CH3F adsorbed on Si-terminated TaSi2(10-12)
functional: rev-vdW-DF2
C-H bond length within the adsorbate: 1.10 Å
C-F bond length within the adsorbate: 1.41 Å

SiCl3CH3 adsorbate on Mo3Si(110), Si-terminated
functional: rev-vdW-DF2
C-H bond length within the adsorbate: 1.10 Å
C-Si bond length within the adsorbate: 1.84 Å
longest Si-Cl bond length within the adsorbate: 2.08 Å

Ta(N(CH3)2)5(NH2) adsorbed on N-terminated ε-TaN(10-11)
functional: rev-vdW-DF2
remark: some starts fell apart, so it may be short-lived
C-H bond length within the adsorbate: 1.15 Å

MoO2(C2H4)Br adsorbed on Mo(110)
functional: rev-vdW-DF2
C-H bond length within the adsorbate: 1.15 Å
Mo-C bond length within the adsorbate: 2.38 Å
C-C bond length within the adsorbate: 1.48 Å
Mo-H bond length within the adsorbate: 2.11 Å
longest Mo-O bond length within the adsorbate: 2.15 Å

SiCl3CH3 adsorbed on Si-terminated Mo5Si3(110)
functional: rev-vdW-DF2
C-H bond length within the adsorbate: 1.10 Å
C-Si bond length within the adsorbate: 1.85 Å
longest Si-Cl bond length within the adsorbate: 2.06 Å

Ni(iPr-dad)2 adsorbed on Ni-terminated δ-Ni2Si(100) (axes b < a < c), iPr-dad: 1,4-diisopropyl-1,4-diazabutadiene
functional: rev-vdW-DF2
C-H bond length within the adsorbate: 1.15 Å

SiBr3CH3 on tetragonal MoSi2(112) with Si termination
functional: rev-vdW-DF2
C-H bond length within the adsorbate: 1.10 Å
C-Si bond length within the adsorbate: 1.85 Å
longest Si-Br bond length within the adsorbate: 2.25 Å

C2H6 on tetragonal WSi2(112) with Si termination
functional: rev-vdW-DF2
C-H bond length within the adsorbate: 1.10 Å
C-C bond length within the adsorbate: 1.53 Å